DFT results

Q: What does MACE-MPA-0 (machine-learned potential) give for W$_{5}$AlN$_{6}$ (space group P3m1)?
A: The Voigt–Reuss–Hill shear modulus is 68.01 GPa, the VRH Young's modulus is 183.1 GPa, the stiffness matrix element C11 is 362.0 GPa, the stiffness matrix element C12 is 207.1 GPa, the stiffness matrix element C13 is 131.4 GPa and the stiffness matrix element C33 is 220.3 GPa.

Task: estimate the PBEsol result for PuPt (space group R-3m) (remark: not the ground state).
Answer: frequency of the lowest Γ-point optical mode (negative values denote imaginary frequencies) 54.59 cm^-1

Q: What does MACE-MPA-0 (machine-learned potential) give for GdZn$_{2}$SiGe (space group P4/nmm)?
A: The v$_{t}$ (polycrystal) is 2.118 km/s and the θ$_{D}$ from elastic constants is 268.2 K.

Q: What does r2SCAN+rVV10 give for NbWS4 (space group Cm)?
A: The cell parameter a is 12.29 angstrom, the unit cell dimension b is 3.260 angstrom, the unit cell dimension c is 5.660 angstrom, the density is 6.002 g/cm³, the ⟨d$_{NN}$⟩ is 2.420 angstrom and the ∠(a, c) of the conventional cell is 98.92 °.

Task: estimate the r2SCAN result for MnFe$_{2}$Ni$_{8}$ (space group C2/m) (remark: doubtful: it includes the strain energy of another functional's geometry).
Answer: formation enthalpy -0.1 eV atom⁻¹

Task: estimate the SevenNet-0 (machine-learned potential) result for Pd$_{4}$CoNi$_{4}$ (space group I4/mmm).
Answer: Voigt–Reuss–Hill shear modulus 58.83 GPa, VRH Young's modulus 159.7 GPa, stiffness matrix element C11 286.6 GPa, stiffness matrix element C12 112.6 GPa, stiffness matrix element C13 166.4 GPa and stiffness matrix element C33 214.7 GPa

Q: What does SOGGA give for RuCuPtAl (space group F-43m)?
A: The mean atomic volume is 14 Å³ per atom.

Q: What does HSE06@PBE give for a two-dimensional crystal of GeSb$_{2}$Te$_{4}$ (uniaxial Δa/a$_{0}$ = -2%, with a the shortest lattice vector) (remark: doubtful: the k-points may have missed a band edge, or a crossing of bands)?
A: The theoretical VBM–CBM gap is 0.6 eV.